DFT results

A C atom (bonded to H, 2 C and Co; one of 5 alike) of intact adsorbed CoCp(CO)2 on amorphous Al2O3 with a surface fluorine density of 7.2 nm⁻² (surface coverage 0.90 nm⁻²) was studied in r2SCAN on r2SCAN+rVV10 geometries (remark: one small patch, and a learned potential made the glass; the surface is metastable, as it has a lower form; a bond of the surface opens), where its Bader charge of C (ground state) equals -0.14 e, its Bader charge of C (with the core hole, counting its charge) equals -1.26 e, its adsorbate's gain of Bader electrons with the core hole (which overstates the charge transfer) equals 0.06 and its range of the initial-state C 1s shifts over the like atoms (highest less lowest) equals 0.35 eV.

the gas-phase dissociative electron attachment e⁻ + SeH(OtBu) → SeH⁻ + OtBu was studied in CCSD(T)//ωB97X-D3(BJ) (remark: not checked against measurements), where its thermochemical threshold energy at 0 K equals 0.14 eV.